With HSEsol, we obtain for the (010) surface of ZrCoGe [Pnma] (7.8 Å film) a D(E) averaged from about 0.2 eV below to about 0.2 eV above E_F of 0.507 states/eV per atom.
With r2SCAN meta-GGA, we obtain for a (11-20) film of HfAgZn (about 9 Å thick) a D(E) averaged from about 0.2 eV below to about 0.2 eV above E_F of 0.926 states/eV per atom.
With HSE06+D3(BJ), we obtain for an isolated sheet of monoclinic TaW2S3Se3 [Cm, monoclinic] (3 layers) a D(E) averaged from about 0.2 eV below to about 0.2 eV above E_F of 0.241 states/eV per atom.
Calculations on a (100)-oriented surface of orthorhombic Ag7Cu [Cmmm, orthorhombic] (11.7 Å film) with DFT-LDA yield a D(E) averaged from about 0.2 eV below to about 0.2 eV above E_F of 0.268 states/eV per atom.
With r2SCAN meta-GGA, we obtain for a (110)-oriented surface of L21 TaNi2Ga (6.3 Å film) a D(E) averaged from about 0.2 eV below to about 0.2 eV above E_F of 0.796 states/eV per atom.
Calculations on a (100) slab of ZrPd2Al5 (about 10 Å thick (on the ordered crystal's own axes)) with GGA-PBEsol yield a D(E) averaged from about 0.2 eV below to about 0.2 eV above E_F of 0.381 states/eV per atom.
Calculations on the (11-20) surface of V4GaGeC2 [P-6m2] (5.9 Å film) with HSE06 hybrid DFT yield a D(E) averaged from about 0.2 eV below to about 0.2 eV above E_F of 0.463 states/eV per atom.
With HSE06 hybrid DFT, we obtain for a (11-20)-oriented surface of rhombohedral Au2Sn3 [R-3c, rhombohedral] (10.9 Å film) a D(E) averaged from about 0.2 eV below to about 0.2 eV above E_F of 0.399 states/eV per atom.
With rev-vdW-DF2, we obtain for a (001)-oriented surface of monoclinic Sr5Ca2 [C2/m, monoclinic] (9.1 Å film) a D(E) averaged from about 0.2 eV below to about 0.2 eV above E_F of 1.157 states/eV per atom.
Calculations on a (001)-oriented surface of triclinic VGa2Al8 [P-1, triclinic] (13.9 Å film) with r2SCAN meta-GGA yield a D(E) averaged from about 0.2 eV below to about 0.2 eV above E_F of 0.511 states/eV per atom.
Calculations on a (100)-oriented surface of orthorhombic TaIr5 [Cmmm, orthorhombic] (5.8 Å film) with GGA-PBEsol yield a D(E) averaged from about 0.2 eV below to about 0.2 eV above E_F of 1.185 states/eV per atom.
With GGA-PBEsol, we obtain for tetragonal FePt2Ni [I-4m2, tetragonal] a D(E) averaged from about 0.2 eV below to about 0.2 eV above E_F of 1.034 states/eV per atom, a ⟨v_F⟩ of 2.482 10⁵ m/s, a spin polarisation near the Fermi level of -46.48 %, a G_VRH of 87.06 GPa, a Young's modulus (Voigt–Reuss–Hill average) of 233.2 GPa and a second-order elastic constant C11 of 304.7 GPa.
Calculations on tetragonal Mg5IrPd4 [P4/mmm, tetragonal] with DFT-LDA yield a D(E) averaged from about 0.2 eV below to about 0.2 eV above E_F of 0.296 states/eV per atom.
Calculations on tetragonal YPt2Cu2 [I4/mmm, tetragonal] with r2SCAN meta-GGA yield a D(E) averaged from about 0.2 eV below to about 0.2 eV above E_F of 0.314 states/eV per atom.
With r2SCAN meta-GGA, we obtain for a (110)-oriented surface of tetragonal W3Cr2 [P4/mmm, tetragonal] (8.6 Å film) a D(E) averaged from about 0.2 eV below to about 0.2 eV above E_F of 0.878 states/eV per atom.
With HSE06 hybrid DFT, we obtain for the (100) surface of U2Ni2Sn [P4/mbm] (6.7 Å film) a D(E) averaged from about 0.2 eV below to about 0.2 eV above E_F of 0.315 states/eV per atom, a spin polarisation near the Fermi level of 14.61 % and a largest atomic spin magnetic moment of 1.545 μB.
Calculations on an isolated sheet of monoclinic MnNiS4 [C2/m, monoclinic] (1 layer) with DFT-LDA yield a D(E) averaged from about 0.2 eV below to about 0.2 eV above E_F of 0.380 states/eV per atom and a largest atomic spin magnetic moment of 2.594 μB.
With GGA-PBEsol, we obtain for a (110)-oriented surface of monoclinic W3Mo4 [C2/m, monoclinic] (4.3 Å film) a D(E) averaged from about 0.2 eV below to about 0.2 eV above E_F of 1.113 states/eV per atom.
With v2-sregTM, we obtain for a (001)-oriented surface of tetragonal ZrTiSn [P4/nmm, tetragonal] (7.7 Å film) a D(E) averaged from about 0.2 eV below to about 0.2 eV above E_F of 0.754 states/eV per atom.
With HSE06 hybrid DFT, we obtain for Zr3Ti2N5 [I4/mmm] a D(E) averaged from about 0.2 eV below to about 0.2 eV above E_F of 0.340 states/eV per atom.
With HSE06 hybrid DFT, we obtain for a (100)-oriented surface of tetragonal TiAl3N4 [I4/mmm, tetragonal] (10.3 Å film) a D(E) averaged from about 0.2 eV below to about 0.2 eV above E_F of 0.192 states/eV per atom.
With r2SCAN meta-GGA, we obtain for a (100)-oriented surface of monoclinic Nb3Rh7 [C2/m, monoclinic] (20.6 Å film) a D(E) averaged from about 0.2 eV below to about 0.2 eV above E_F of 0.679 states/eV per atom.
Calculations on tetragonal Ba2Cd [I4/mmm, tetragonal] with GGA-PBEsol yield a D(E) averaged from about 0.2 eV below to about 0.2 eV above E_F of 1.027 states/eV per atom and a ⟨v_F⟩ of 4.107 10⁵ m/s.
Calculations on rhombohedral SrAgIn2 [R-3m, rhombohedral] with HSE06 hybrid DFT yield a D(E) averaged from about 0.2 eV below to about 0.2 eV above E_F of 0.373 states/eV per atom and a ⟨v_F⟩ of 7.276 10⁵ m/s.
With HSEsol, we obtain for the (110) surface of FeCoSb4 [P2/m] (8.4 Å film) a D(E) averaged from about 0.2 eV below to about 0.2 eV above E_F of 0.075 states/eV per atom, a spin polarisation near the Fermi level of 98.80 % and a largest atomic spin magnetic moment of 2.639 μB.
With r2SCAN+rVV10, we obtain for a (0001)-oriented surface of D019 WIr3 [P63/mmc, hexagonal] (8.8 Å film) a D(E) averaged from about 0.2 eV below to about 0.2 eV above E_F of 0.688 states/eV per atom.
With sX-LDA, we obtain for a (0001) slab of Pt3Zn2 (about 11 Å thick ({111} on the underlying cubic axes), with Rh for the outermost Pt) a D(E) averaged from about 0.2 eV below to about 0.2 eV above E_F of 0.347 states/eV per atom.
With r2SCAN+rVV10, we obtain for ScZrGe [P4/nmm] a D(E) averaged from about 0.2 eV below to about 0.2 eV above E_F of 0.587 states/eV per atom.
With GGA-PBEsol, we obtain for a (110) slab of Ti4FeNi (about 8 Å thick, with Co for the outermost Fe) a D(E) averaged from about 0.2 eV below to about 0.2 eV above E_F of 1.173 states/eV per atom.
Calculations on the (11-20) surface of LiCaSn [P-6m2] (7.3 Å film) with WC yield a D(E) averaged from about 0.2 eV below to about 0.2 eV above E_F of 0.290 states/eV per atom.
With r2SCAN meta-GGA, we obtain for a (10-11)-oriented surface of rhombohedral Ca4S3 [R-3m, rhombohedral] (10.2 Å film) a D(E) averaged from about 0.2 eV below to about 0.2 eV above E_F of 0.313 states/eV per atom.
Calculations on a (110)-oriented surface of tetragonal Mg3La4Ge [P4/mmm, tetragonal] (13.9 Å film) with HSE06 hybrid DFT yield a D(E) averaged from about 0.2 eV below to about 0.2 eV above E_F of 0.707 states/eV per atom.